First-principles data

Crystal  Symmetry  Case  Theory  Remark  Result
RhSi  Pnma  randomly placed Rh vacancies, 6.0 per 100 lattice sites, or 12% of the Rh sites  PBEsol  -  root-mean-square displacement of the atoms from their lattice sites 0.10 Å; largest principal strain against the perfect crystal at equal volume (in any cell, uncertain by up to 2 points) 2.1 %
amorphous In-Ga-Zn oxide (In:Ga:Zn = 4:2:3)  -  Ga atom (bonded to 4 O; 2.46 Å from the defect) at an O vacancy (charge +2; the missing O was bonded to 1 In, 1 Ga and 1 Zn; nearest metals Zn at 2.0 Å, Ga at 2.5 Å, In at 2.5 Å, Zn at 3.2 Å and Ga at 3.6 Å)  r2SCAN  not checked against measurements; a learned potential made the glass; without the cell's charged background, about 0.2 eV higher per unit of positive charge; with the core hole its sign may differ  initial-state Ga 1s binding-energy shift (relative to its element's mean in the defect-free film) 0.74 eV; initial-state Ga 1s binding-energy shift (relative to the same atom without the defect) 0.60 eV
(2×1) reconstruction of clean Si(001)  -  band of the wag of PH2 bonded to Si (one mode per cell) at the reacting site after the step PH3(g) → PH2* + H* (at the two atoms of one dimer (bare Si and bare C)), supercell cross-section 2.4 nm²  r2SCAN+rVV10  the product may have lower forms  harmonic wavenumber 634 cm-1
(La_Hf, V_O) defect pair at the 180° domain wall parallel to (110) in the polar orthorhombic Pca2₁ phase of HfO2  -  with the tetragonal pattern reversed and the polar layers in register, charge +1, defect at (0, 0, 0) and (0.25, -0.25, 0.25) of the non-polar parent's cell, 3-fold O site, one defect per 73 Å² of wall, wall moving with oxygen crossing the cation plane  HSE06 on r2SCAN+rVV10 geometries  not checked against measurements; depends on the cell's width  barrier for the same area of wall without the defect 0.308 eV
dissociative electron capture by gaseous SiHF2Cl to give SiHFCl + F⁻  -  -  ωB97M-V//ωB97X-D3(BJ)  not checked against measurements  thermochemical threshold energy at 0 K 3.50 eV
Ta(NH3)F4 adsorbed on N-terminated ε-TaN(10-11)  -  -  rev-vdW-DF2  this method missed its lab check  formation energy (against Ta(s), HF(g), NH3(g) and H2(g)) -8.44 eV
reaction of [Cu(H2O)4]⁺ with C2H3N in water to give [Cu(C2H3N)(H2O)3]⁺ and H2O  -  ligand, in any protonation state: acetonitrile  ωB97M-V/SMD//B3LYP-D4 with no outer waters  this method missed its lab check; the method's mean absolute error on like measurements is 8.1 log units  log10 of the binding constant at 25 °C 3.8; standard Gibbs energy of reaction at 25 °C -21.7 kJ/mol
a-SiC:H with 42 at.% H (modeled as Si40C44H60)  -  one CO2 molecule, lowest-energy interstitial site of one cell, centre 2.15 Å from the nearest pristine host atom, shortest contact with the host O···H 2.11 Å, static configuration  r2SCAN+rVV10  the glass is a bond-switching model; for the intact gas, which may also react with the glass  Bader charge of the molecule -0.07 e; longest bond length in the molecule 1.170 Å; largest displacement of an atom of the glass 0.40 Å; strain energy of the glass 0.15 eV
an isolated pair of neutral Al and In atoms  -  lowest electronic state found, relative to the separate atoms  scalar-relativistic ωB97M-V  not checked against measurements  interaction energy (0.5 Å apart) 1201.4 eV; interaction energy (0.6 Å apart) 693.2 eV; interaction energy (0.7 Å apart) 429.6 eV; interaction energy (0.8 Å apart) 274.7 eV; interaction energy (0.9 Å apart) 170.9 eV; interaction energy (1 Å apart) 107.2 eV
β-Ga2O3 (C2/m) with Br on 2.78% of the O sites (1.6×10²¹ cm⁻³)  -  periodic array of neutral dopants, site beside 3 Ga (1 of them tetrahedral), at the undoped r2SCAN lattice, no spin-orbit coupling  HSE06 on r2SCAN geometries  this method missed its lab check; forms that distort the whole host were lower  theoretical change in the band gap on doping (between the host-like band edges) -0.326 eV
wurtzite GaN  -  As(Ga) defect, total magnetization (μB): 1 for q = +1, 0 for q = 0  r2SCAN  one charge is never the lowest (negative U); from an extrapolated curve; such values missed their lab check  relaxation energy (charge 0, from the geometry of charge +1) 0.82 eV
amorphous InGaZnO_x (In/Ga/Zn molar ratio 1/1/4)  -  Zn atom (bonded to 5 O; 3.44 Å from the defect) at an O vacancy holding one H (charge -1; as H on metal; the missing O was bonded to 1 In, 1 Ga and 2 Zn; nearest metals Zn at 1.6 Å, In at 1.6 Å, Zn at 2.1 Å, Zn at 2.4 Å and Ga at 2.9 Å)  LAK on r2SCAN geometries  such values missed their lab check; a learned potential made the glass; it may ionize in a larger cell; metals trap two of the electrons, and in HSE06 such forms are almost never as stable as charge +1; the sign means little, as η is near 1  quadrupole coupling C_Q of ⁶⁷Zn 22.9 MHz
ferroelectric orthorhombic HfO2  -  Al(Hf)–H(i) complex, C1 geometry, q = -2  r2SCAN  -  bond length H-Hf (the shortest at the defect, 96-site cell, one k-point) 1.978 Å; net spin moment 0 μB
one additional H atom incorporated in an amorphous Ta50N32O18 matrix  -  one simulation cell, energetically preferred site, three Ta atoms at 2.00, 2.03 and 2.03 Å, ZPE neglected  r2SCAN  not checked against measurements; a learned potential made the glass  solution energy at the most stable site (per atom, from H2 gas) -0.72 eV
diffusion of the Co vacancy in bulk fluorite CoSi2  -  -  PBEsol  not checked against measurements  migration barrier 2.56 eV
SiO adsorbed on the Al/Rh termination of RhAl(110)  -  -  optB88-vdW//rev-vdW-DF2  the same calculation in rev-vdW-DF2 missed its lab check  adsorption energy (negative if bound) -2.73 eV; formation energy (against H2O(g), SiH4(g) and H2(g)) -1.51 eV
the aqueous cleavage of the Si-N bond of Si(OH)3-NHSiF3 (a cluster model of silicon nitride) by HF  -  3 further explicit waters, etchant at 1 mol/L, an alternative to the lowest path found, associative path  PBE0-D3(BJ)/SMD//B3LYP-D4  this method missed its lab check; ωB97M-V's Si-N barriers are far below those from measured etch rates  Gibbs energy barrier at 25 °C (largest rise from the reactants or any minimum reached first) 59.4 kJ/mol
clean Cu(111)  -  ordered monolayer of the phosphonic acid C10H6F17O3P (R-PO(OH)2 → RPO3H* + ½ H2, R = 1H,1H,2H,2H-perfluorodecyl), packing density 3.64 molecules/nm², 2 per supercell  optB88-vdW on rev-vdW-DF2 geometries  not checked against measurements; noisy by about 0.05 eV  work function of the uncoated surface 5.06 eV
BN  F-43m  vacancy of B, charge 0, spin 3/2, about Td symmetry, nucleus: N with 3 B at 1.52 Å, with the most spin, mean of 4 alike  r2SCAN on HSE06 geometries  -  quadrupole coupling eQVzz/h of ¹⁴N 1.99 MHz; net spin on the atom (in its Voronoi cell) 0.591 electrons
wurtzite Al0.67Sc0.33N with Ti on 6.25% of the cation sites and compensating vacancies on 2.08% of the cation sites  -  stress-free, one quasi-random Al28Sc16Ti3N48 cell  r2SCAN  not checked against measurements  lattice constant a 3.317 Å; lattice constant c 4.857 Å
Si2N2O  Cmc2_1  Al(Si)–V(O) complex, charge 0, spin 1/2, about C1 symmetry, nucleus: Si with 1 O at 1.62 Å and 3 N at 1.72 to 1.74 Å, 3.02 Å from the atom with the most spin  r2SCAN on HSE06 geometries  this charge is never the stable one  net spin on the atom (in its Voronoi cell) 0.007 electrons
wurtzite AlN co-doped with Ca (16.7% of cation sites) and Zr (16.7% of cation sites)  -  relaxed lattice parameters and positions (zero stress), one Al32Ca8Zr8N48 SQS, no configurational averaging  r2SCAN+rVV10  -  longitudinal sound speed along c at open circuit 8.20 km/s
an O vacancy near the interface of SiO2 on the polar faces of GaN  -  0.7 Å into the amorphous SiO2 from interface 1, the Ga face, (0001), of GaN against SiO2, at a site bonded to 2 Ga + 1 Si, Fermi level at the VBM of GaN, against O2 molecules  HISS  one site in one model; includes a wider rearrangement of the stack; not checked against measurements  formation energy (charge -2) 13.18 eV
Cl-covered Mo(110) (5.4 Cl atoms per nm² on the terrace)  -  etch step *MoO2 + *Cl → MoO2Cl(g) (the Mo is an adatom, and takes Cl from the terrace), 1.12 nm^2 surface supercell  RPBE//r2SCAN+rVV10  not checked against measurements; a lower path may exist  activation barrier (from the start of the path) 0.06 eV
Pd2Be  I4/mmm  monocrystalline with (100) top facet, current flow in the plane of that facet and normal to [010], zero surface specularity  r2SCAN + a Boltzmann size-effect model  not checked against measurements; its bulk resistivity comes from a calculation that missed its lab check  thin-film resistivity at 295 K (5 nm thick) 17.5 μΩ cm; thin-film resistivity at 295 K (10 nm thick) 11.1 μΩ cm; thin-film resistivity at 295 K (20 nm thick) 7.76 μΩ cm
low quartz (SiO2)  -  K(i) defect, M_tot = 1 μ_B at q = 0, M_tot = 0 μ_B at q = -1, metastable state at q = -1  r2SCAN  one charge is never the lowest (negative U)  mass-weighted displacement ΔQ between the charge states (0/-1) 3.77 amu^½ Å; largest displacement of an atom between the charge states (0/-1) 0.28 Å
amorphous oxide of In and Zn in the atomic ratio 1:3  -  O atom (neighbours Zn at 1.91 Å (which has 3 O), Zn at 1.97 Å (4 O), Zn at 1.99 Å (4 O), In at 2.42 Å (6 O); 2.49 Å from the defect) at an O vacancy holding two H (charge +1; as two H on metals; the missing O was bonded to 2 In and 2 Zn; nearest metals Zn at 1.8 Å, Zn at 2.4 Å, In at 2.5 Å, In at 2.6 Å and Zn at 2.7 Å)  r2SCAN  a learned potential made the glass; the structure isn't a minimum in HSE06; this form is never the stable one in HSE06  net s spin on the atom (in its PAW sphere) 0.004 electrons; net p spin on the atom (in its PAW sphere) 0.128 electrons
elementary step PH2* → PH* + H* on the Si-terminated (011) surface of IrSi (axes b < a < c)  -  -  optB88-vdW//rev-vdW-DF2  not checked against measurements  reaction energy (each species adsorbed separately) -0.02 eV
reaction SiCl* → Cl* + Si* on Si-terminated Mo3Si(110)  -  -  RPBE//rev-vdW-DF2  not checked against measurements  reaction energy (each species adsorbed separately) 0.12 eV
one arsenic atom incorporated on the aluminum sublattice of CoAl at 4.1 Å below the Al/Co-terminated (110) face  -  -  rev-vdW-DF2  this method missed its lab check on pure metals  substitution energy (As taken from gaseous AsH3 minus 3/2 H2, Al returned to solid Al) 0.51 eV
amorphous InGaZnO_x (In/Ga/Zn molar ratio 1/1/2)  -  O atom (bonded to 2 In and 2 Zn; 2.81 Å from the defect) at interstitial H (charge -1; as H on metal; nearest metals Zn at 1.7 Å, In at 2.0 Å, Zn at 2.5 Å, Ga at 3.1 Å and Zn at 3.1 Å)  HSE06 on r2SCAN geometries  such values missed their lab check; a learned potential made the glass; usually not the lowest form at this charge  quadrupole coupling C_Q of ¹⁷O 0.92 MHz
hydroxylated monoclinic-phase ZrO2 (001), bridging OH site density 7.5 per nm²  -  reaction O-Hf(NMe2)3* + H2O → O-Hf(NMe2)2(OH)* + HNMe2 (co-reactant's ligand exchange; following O-H* + Hf(NMe2)4 → O-Hf(NMe2)3* + HNMe2; the grafted Hf is bonded to two O and one OH of the surface), periodic surface cell, 1.07 nm²  r2SCAN+rVV10  -  length of the new Hf-O bond in the product 2.29 Å